MS-B86bl run on CaBa8 (101) [I4/mmm], 11.2 Å film finished: calculated electronic band gap = 0.0 eV
DFT-HSE06 run on InS [Pnnm], Rh_S, 1 in 16 finished: ΔE_sub = 2.8 eV
r²SCAN+SOC run on Sc2Pt5Zn [Pbam], (100) surface, 8.3 Å film finished: density of states N(E) averaged over approximately E_F ± 0.2 eV = 0.364 states/eV per atom
DFT (LDA) run on LiRbCl2 (100) [Cmcm], 10.2 Å film finished: IP = 6.3 eV
MACE-MPA-0+D3(BJ) (machine-learned potential) run on Zn3Cd2MgO6 [Pm], Hg_Cd (site 1 of 2), 1 in 4 finished: ΔE_sub = 1.6 eV
DFT (LDA) run on GaIn6As3Sb4 [P1], Te_As (next to 1 Ga and 3 In), 1 in 6 (remark: doubtful: it includes the strain energy of another functional's geometry) finished: ΔE_sub = 0.1 eV
DFT-PBEsol run on Bi8Pd3Pt [R-3], neutral Bi_i, 24-atom cell (remark: doubtful: the cells may differ in a second way, such as a distortion that only some of them made, so their differences needn't come from the stated change) finished: density of states N(E) averaged over approximately E_F ± 0.4 eV = 0.473 states/eV per atom
PBEsol+SOC run on La6CSb2, (111) thin film, about 12 Å thick (on the ordered crystal's own axes) finished: density of states N(E) averaged over approximately E_F ± 0.2 eV = 1.220 states/eV per atom
rVV10 run on TeI4 [P-1], Se substituting for Te, 1 in 6 finished: ΔE_sub = 0.8 eV
DFT-PBEsol run on L12 CrPt3 [Pm-3m], Cd substituting for Pt, 1 in 24 finished: density of states N(E) averaged over approximately E_F ± 0.4 eV = 1.011 states/eV per atom, degree of spin polarisation around E_F = 65.07 %, M_tot per cell = 21.77 Bohr magnetons, maximum site-projected spin moment = 2.773 Bohr magnetons
DFT-PBEsol run on NbTa2TiC4 (110) [P4/mmm], 8.8 Å film finished: electron work function = 3.7 eV
DFT-PBEsol run on CdCN2 (110) [I-42d], 6.9 Å film finished: IP = 6.0 eV
DFT-PBEsol run on IrMgO4 [P2_1/c] finished: density of states N(E) averaged over approximately E_F ± 0.4 eV = 0.655 states/eV per atom
DFT-PBEsol run on CrB-type ScSi [Cmcm], Ru_Si, 1 in 14 finished: ΔE_sub = 1.5 eV
rMS-RPBEl run on Ru2MoZr3Si3 [Cm], Nb_Zr (site 1 of 2), 1 in 9 (remark: doubtful: it includes the strain energy of another functional's geometry) finished: ΔE_sub = 0.7 eV
r²SCAN+rVV10 run on Sc5ZrRh6 [Cmmm], (010) surface, 13.5 Å film finished: density of states N(E) averaged over approximately E_F ± 0.2 eV = 0.613 states/eV per atom